First-principles data

Calculations on Al-substituted Ge (Fd-3m, dopant site fraction 3.12%, dopant density 1.4×10²¹ cm⁻³) (neutral dopants arranged periodically, fixed undoped r2SCAN cell, without spin-orbit interaction, E$_c$ evaluated at L) with HSE06 on r²SCAN geometries (remark: not checked against measurements) yield a hole Fermi energy measured down from the top of the valence band of 0.471 eV and a CBM position above E$_F$ of 1.186 eV.
Calculations on InAs (F-43m) with Mg replacing 3.12% of the In atoms (5.6×10²⁰ cm⁻³) (regular array of uncharged dopant atoms, r2SCAN+rVV10-optimized cell of the undoped host, spin-orbit effects omitted) with r2SCAN meta-GGA (remark: not checked against measurements) yield a hole Fermi energy measured down from the top of the valence band of 0.175 eV and a CBM position above E$_F$ of 0.378 eV.
Calculations on In-doped Si$_3$Ge (P-4m2, 2.08% of Si sites substituted, 7.5×10²⁰ cm⁻³) (ordered alloy, periodic array of neutral dopants, site beside 2 Si and 2 Ge, at the undoped r2SCAN lattice, site symmetry mm2, no spin-orbit coupling) with HSE06 on r²SCAN geometries (remark: not checked against measurements; another form is close in energy, and other methods may prefer it) yield a hole Fermi energy measured down from the top of the valence band of 0.243 eV and a CBM position above E$_F$ of 0.994 eV.
With LAK on r²SCAN geometries, we obtain for GaAs (F-43m) with C replacing 3.7% of the As atoms (8.1×10²⁰ cm⁻³) (neutral dopants arranged periodically, fixed undoped r2SCAN cell, without spin-orbit interaction) (remark: not checked against measurements) a hole Fermi energy measured down from the top of the valence band of 0.232 eV and a CBM position above E$_F$ of 1.350 eV.
Calculations on Ge (Fd-3m) with B on 1.85% of the Ge sites (8.1×10²⁰ cm⁻³) (periodic array of neutral dopants, at the undoped r2SCAN lattice, no spin-orbit coupling, conduction band edge taken at L) with TASK on r²SCAN geometries (remark: not checked against measurements) yield a hole Fermi energy measured down from the top of the valence band of 0.394 eV and a CBM position above E$_F$ of 1.135 eV.
Calculations on InAs (F-43m) with Be on 6.25% of the In sites (1.1×10²¹ cm⁻³) (periodic array of neutral dopants, at the undoped r2SCAN+rVV10 lattice, no spin-orbit coupling) with r2SCAN meta-GGA (remark: not checked against measurements) yield a valence band maximum minus Fermi energy for the pristine crystal with an equal number of holes in the rigid-band picture of 0.282 eV and a density of states at the Fermi energy for a rigid-band model of the pristine host with equal hole density of 6.3e+21 per eV per cm³.
Calculations on GaAs (F-43m) with Cd replacing 1.56% of the Ga atoms (3.4×10²⁰ cm⁻³) (neutral dopants arranged periodically, fixed undoped r2SCAN cell, without spin-orbit interaction) with r2SCAN meta-GGA (remark: not checked against measurements) yield a hole Fermi energy measured down from the top of the valence band of 0.136 eV and a CBM position above E$_F$ of 1.018 eV.
Calculations on heavily boron-doped 4H-SiC (P6_3mc) with 1.56% silicon-site substitution (7.6×10²⁰ cm⁻³) (uncharged dopants in a regular array, each on a hexagonal site next to 4 carbon atoms, r2SCAN lattice as before doping, 3m symmetry at the dopant, SOC ignored) with TASK on r²SCAN geometries (remark: not checked against measurements; another form is close in energy, and other methods may prefer it) yield a hole Fermi energy measured down from the top of the valence band of 0.132 eV and a CBM position above E$_F$ of 3.046 eV.
With r2SCAN meta-GGA, we obtain for heavily doped Ge (Fd-3m) with Al substituting for 0.463% of the host atoms (2.0×10²⁰ cm⁻³) (neutral dopants arranged periodically, fixed undoped r2SCAN cell, without spin-orbit interaction, E$_c$ evaluated at L) (remark: not checked against measurements) a hole Fermi energy measured down from the top of the valence band of 0.151 eV and a CBM position above E$_F$ of 0.595 eV.
With TASK on r²SCAN+rVV10 geometries, we obtain for vanadium-doped 2H-WSe$_2$ (P63/mmc) at a doping level of 3.2×10²⁰ atoms/cm³ (2% W-site substitution) (bulk layered compound, periodic impurities in the neutral charge state, lattice vectors from r2SCAN+rVV10 before doping, SOC off) (remark: not checked against measurements; the sampled k-points may miss some valleys) a hole Fermi energy measured down from the top of the valence band of 0.172 eV and a CBM position above E$_F$ of 1.525 eV.
With LAK on r²SCAN geometries, we obtain for Si3Ge (P-4m2) with Ga on 2.08% of the Ge sites (2.5×10²⁰ cm⁻³) (ordered alloy, periodic array of neutral dopants, at the undoped r2SCAN lattice, no spin-orbit coupling) (remark: not checked against measurements) a valence band maximum minus Fermi energy for the pristine crystal with an equal number of holes in the rigid-band picture of 0.143 eV and a density of states at the Fermi energy for a rigid-band model of the pristine host with equal hole density of 2.9e+21 per eV per cm³.
With r2SCAN meta-GGA, we obtain for SiGe (F-43m) with Al on 3.7% of the Si sites (8.7×10²⁰ cm⁻³) (ordered alloy, periodic array of neutral dopants, at the undoped r2SCAN lattice, no spin-orbit coupling) (remark: not checked against measurements) a valence band maximum minus Fermi energy for the pristine crystal with an equal number of holes in the rigid-band picture of 0.328 eV and a density of states at the Fermi energy for a rigid-band model of the pristine host with equal hole density of 4.3e+21 per eV per cm³.
Calculations on GaAs (F-43m) at 6.25% Be occupancy of the Ga site (1.4×10²¹ Be atoms per cm³) (neutral dopants arranged periodically, fixed undoped r2SCAN cell, without spin-orbit interaction) with r2SCAN meta-GGA (remark: not checked against measurements) yield a hole Fermi energy measured down from the top of the valence band of 0.339 eV and a CBM position above E$_F$ of 1.341 eV.
With LAK on r²SCAN geometries, we obtain for SiGe (F-43m) with B on 1.56% of the Ge sites (3.7×10²⁰ cm⁻³) (ordered alloy, periodic array of neutral dopants, at the undoped r2SCAN lattice, no spin-orbit coupling) (remark: not checked against measurements) an E$_V$ − E$_F$ (undoped host with the same number of holes in jellium) of 0.187 eV.
With LAK on r²SCAN geometries, we obtain for GaAs (F-43m) with Si on 3.7% of the As sites (8.1×10²⁰ cm⁻³) (periodic array of neutral dopants, at the undoped r2SCAN lattice, no spin-orbit coupling) (remark: not checked against measurements) a valence band maximum minus Fermi energy for the pristine crystal with an equal number of holes in the rigid-band picture of 0.247 eV and a density of states at the Fermi energy for a rigid-band model of the pristine host with equal hole density of 5.2e+21 per eV per cm³.
Calculations on heavily gallium-doped 4H-SiC (P6_3mc) with 1.56% silicon-site substitution (7.6×10²⁰ cm⁻³) (uncharged dopants in a regular array, each on a hexagonal site next to 4 carbon atoms, r2SCAN lattice as before doping, 3m symmetry at the dopant, SOC ignored) with r2SCAN meta-GGA (remark: not checked against measurements; another form is close in energy, and other methods may prefer it) yield a valence band maximum minus Fermi energy for the pristine crystal with an equal number of holes in the rigid-band picture of 0.135 eV and a density of states at the Fermi energy for a rigid-band model of the pristine host with equal hole density of 8.5e+21 per eV per cm³.
With HSE06 on r²SCAN geometries, we obtain for InP (F-43m) with Be on 3.7% of the In sites (7.3×10²⁰ cm⁻³) (periodic array of neutral dopants, at the undoped r2SCAN+rVV10 lattice, no spin-orbit coupling) (remark: not checked against measurements) a hole Fermi energy measured down from the top of the valence band of 0.201 eV and a CBM position above E$_F$ of 1.593 eV.
With HSE06 on r²SCAN+rVV10 geometries, we obtain for As-substituted 2H-WSe$_2$ (P63/mmc, 2.08% of Se replaced, N_As = 6.7×10²⁰ cm⁻³) (bulk layered compound, periodic impurities in the neutral charge state, lattice vectors from r2SCAN+rVV10 before doping, SOC off) (remark: not checked against measurements) a valence band maximum minus Fermi energy for the pristine crystal with an equal number of holes in the rigid-band picture of 0.295 eV and a density of states at the Fermi energy for a rigid-band model of the pristine host with equal hole density of 5.2e+21 per eV per cm³.
With TASK on r²SCAN geometries, we obtain for GaAs (F-43m) with Ge replacing 3.7% of the As atoms (8.1×10²⁰ cm⁻³) (neutral dopants arranged periodically, fixed undoped r2SCAN cell, without spin-orbit interaction) (remark: not checked against measurements) a valence band maximum minus Fermi energy for the pristine crystal with an equal number of holes in the rigid-band picture of 0.263 eV and a density of states at the Fermi energy for a rigid-band model of the pristine host with equal hole density of 4.9e+21 per eV per cm³.
With r2SCAN meta-GGA, we obtain for InAs (F-43m) with Be replacing 3.12% of the In atoms (5.6×10²⁰ cm⁻³) (regular array of uncharged dopant atoms, r2SCAN+rVV10-optimized cell of the undoped host, spin-orbit effects omitted) (remark: not checked against measurements) a hole Fermi energy measured down from the top of the valence band of 0.174 eV and a CBM position above E$_F$ of 0.341 eV.
Calculations on 2H-WS2 (P63/mmc) with As on 1.56% of the S sites (5.7×10²⁰ cm⁻³) (bulk layered crystal, periodic array of neutral dopants, at the undoped r2SCAN+rVV10 lattice, no spin-orbit coupling) with TASK on r²SCAN+rVV10 geometries (remark: not checked against measurements) yield an E$_V$ − E$_F$ (undoped host with the same number of holes in jellium) of 0.371 eV.
Calculations on substitutionally doped 2H-MoS$_2$ (P63/mmc, Ta on Mo, site fraction 12.5%, N_Ta = 2.3×10²¹ cm⁻³) (bulk layered compound, periodic impurities in the neutral charge state, lattice vectors from r2SCAN+rVV10 before doping, SOC off) with r²SCAN on r²SCAN+rVV10 geometries (remark: not checked against measurements) yield a valence band maximum minus Fermi energy for the pristine crystal with an equal number of holes in the rigid-band picture of 0.709 eV and a density of states at the Fermi energy for a rigid-band model of the pristine host with equal hole density of 8.5e+21 per eV per cm³.
Calculations on SiGe (F-43m) at 6.25% Tl occupancy of the Ge site (1.5×10²¹ Tl atoms per cm³) (non-SOC calculation, ordered alloy host at its undoped r2SCAN lattice constants, periodic neutral impurity array) with r2SCAN meta-GGA (remark: not checked against measurements) yield a valence band maximum minus Fermi energy for the pristine crystal with an equal number of holes in the rigid-band picture of 0.451 eV and a density of states at the Fermi energy for a rigid-band model of the pristine host with equal hole density of 5.5e+21 per eV per cm³.
With HSE06 on r²SCAN geometries, we obtain for InP (F-43m) at 6.25% C occupancy of the P site (1.2×10²¹ C atoms per cm³) (regular array of uncharged dopant atoms, r2SCAN+rVV10-optimized cell of the undoped host, spin-orbit effects omitted) (remark: not checked against measurements) a hole Fermi energy measured down from the top of the valence band of 0.279 eV and a CBM position above E$_F$ of 1.449 eV.